First-principles data

At the r2SCAN level, orthorhombic Co$_{3}$W$_{2}$MoV$_{3}$Ti$_{3}$ (space group #44) shows an electronic density of states near the Fermi level (within about 0.4 eV) of 0.687 states/eV per atom, a highest phonon frequency at q = 0 for the cell used in the calculation of 325.1 cm-1 and a mixing energy relative to TiVMoCo and TiVWCo in the F$\bar{4}$3m structure of -0.223 meV atom⁻¹.

At the HSE06 level, orthorhombic ordered Al$_{0.5}$Ga$_{0.5}$P$_{0.25}$As$_{0.75}$ (space group #25) shows a unit-cell edge length a of 3.982 Å, a unit cell dimension b of 3.981 Å, a c lattice constant of 11.25 Å, a D$_{calc}$ of 4.181 g cm⁻³ and a nearest-neighbor distance averaged over all atoms of 2.429 Å.

At the r2SCAN level, tetragonal ordered CuSn$_{0.5}$Ge$_{0.5}$As$_{2}$ (space group #82) shows a D$_{calc}$ of 5.704 g cm⁻³, a nearest-neighbor distance averaged over all atoms of 2.400 Å, a unit-cell edge length a of 5.660 Å, a c lattice constant of 11.24 Å, a mean nearest-neighbour (NN) distance of germanium for a coordination number of 4 of 2.456 Å and a mean nearest-neighbour (NN) distance of tin for a coordination number of 4 of 2.634 Å.

At the HISS level, tetragonal ordered Mg$_{0.5}$Cd$_{0.5}$GeP$_{2}$ (space group #82) (on the lattice of MgCdSi2P4) shows a calculated electronic band gap of 2.21 eV.

According to HSE06, tetragonal ordered LiIn$_{0.5}$Ga$_{0.5}$O$_{2}$ (space group #82) has a V/N of 11.8 Å3/atom.

At the PBEsol level, tetragonal CuRh (space group #141) shows an orientation-averaged ρλ product of 8.699 10⁻¹⁶ Ω m², an in-plane ρ$_{0}$ × λ (⊥ c) of 7.869 10⁻¹⁶ Ω m², a bulk resistivity × MFP, c direction of 11.03 10⁻¹⁶ Ω m², a polycrystalline Poisson's ratio ν (Hill average) of 0.339, a polycrystalline longitudinal sound velocity of 5.515 km s⁻¹ and a v$_{t}$ (polycrystal) of 2.720 km s⁻¹.

According to r2SCAN, trigonal Hg$_{4}$Cd$_{2}$STe$_{5}$ (space group #156) (+0.5% uniaxial strain along [1-100]) has a V/N of 33.8 Å3/atom.

At the r2SCAN level, hexagonal ZnHf$_{5}$ (space group #189) (remark: without LO-TO splitting) shows a highest-frequency Γ mode without LO–TO splitting of 156 cm-1.

At the PET-OMat-S (machine-learned potential) level, orthorhombic ThTeF$_{2}$ (space group #59) (-2.4% uniaxial strain along [001], other dimensions held) shows a softest optical mode frequency at q = 0 (negative if unstable) of 57.66 cm-1.

According to PBEsol, monoclinic KSeAsS (space group #9) has a hole effective mass m$_{h}$* harmonically averaged over directions of 1.240 m0.

According to HISS, rhombohedral ordered Mg$_{0.4}$Cd$_{0.6}$S$_{0.4}$Se$_{0.6}$ (space group #160) (on the lattice of Mg2Zn3S2Se3) has a calculated electronic band gap of 2.75 eV.

At the r2SCAN level, HfGa2 (space group Cmcm) shows an enthalpy of formation of -0.41 eV/atom.